| Crystal | Symmetry | Method | net spin moment [μB/atom] |
|---|---|---|---|
| Al<sub>3</sub>Ca<sub>2</sub>O<sub>13</sub>Si<sub>3</sub> | P2<sub>1</sub>/m, no. 11 | r2SCAN | 0.05 |
| BrF<sub>6</sub>Pu | C2/m, no. 12 | r2SCAN+rVV10 | 0.00 |
| Ba<sub>2</sub>Fe<sub>2</sub>Ge<sub>2</sub>N | C2/m, no. 12 | r2SCAN | 0.00 |
| AuPd<sub>6</sub>Pt | P4/mmm, no. 123 | r2SCAN | 0.31 |